First-principles data

InAlAsSb (space group P3m1, #156), (11-20) slab, 6.5 Å film by PBE => surface energy 0.45 J/m²
orthorhombic PtSi, (100) slab, 5.6 Å film by PET-OMat-S (machine-learned potential) => surface energy 1.30 J/m²
IrGe (space group Pnma, #62), (010) slab, 7.1 Å film by r²SCAN+SOC (remark: doubtful: it includes the strain energy of another functional's geometry) => surface energy 1.71 J/m²
Ta2Co (space group I4/mcm, #140), (101) slab, 9.7 Å film by PET-OMat-S (machine-learned potential) => surface energy 2.61 J/m²
NbC (space group F-43m, #216), (110) slab, 10.2 Å film by SCAN (remark: doubtful: it includes the strain energy of another functional's geometry) => surface energy 2.16 J/m²; vs lab value: NbC (Fm-3m): mean surface energy = 2.35 J/m²
tetragonal WO3 (space group P4/ncc, #130), (100) slab, 10.5 Å film by PBEsol => surface energy 0.91 J/m²
Cd3Se2S (space group Cmc2_1, #36), (010) slab, 11.0 Å film by Stillinger-Weber (force field) => surface energy 0.71 J/m²
TaNbW2O8 (space group Cmmm, #65), (010) slab, 7.0 Å film by LDA => surface energy 1.39 J/m²
HfNi2Si2 (space group I4/mmm, #139), (100) slab, 3.7 Å film by PBEsol => surface energy 2.31 J/m²
RuB2 (space group Pmmn), (100) surface, 5.7 Å film by r2SCAN => surface energy 2.67 J/m²
HfTaNbC3 (space group Imm2, #44), (010) slab, 9.0 Å film by PBEsol => surface energy 1.75 J/m²
Pb2SnSSe2 (space group P3m1, #156), (11-20) slab, 6.5 Å film by LDA (remark: doubtful: it includes the strain energy of another functional's geometry) => surface energy 0.51 J/m²